## In₂GaF₅ in P4/mmm
r2SCAN shifted to the HSE06 gap results
refractive index at 589 nm (across c): 1.84
refractive index at 589 nm (along c): 1.87

## Fe(SeO₄)F in P1̄
r2SCAN+U shifted to the HSE06 gap results
refractive index at 589 nm (at 42° from c): 1.82
refractive index at 589 nm (at 23° from b): 1.87
refractive index at 589 nm (at 35° from a): 1.88

## Cs₂VI₅ in Fmm2
r2SCAN+U+rVV10 shifted to the HSE06 gap results
refractive index at 589 nm (along a): 2.17
refractive index at 589 nm (along b): 2.06
refractive index at 589 nm (along c): 2.11

## Cs₂Se₄S in P1̄
r2SCAN+rVV10 shifted to the HSE06 gap results
refractive index at 589 nm (at 32° from c): 2.25
refractive index at 589 nm (at 22° from a): 2.32
refractive index at 589 nm (at 50° from b): 4.00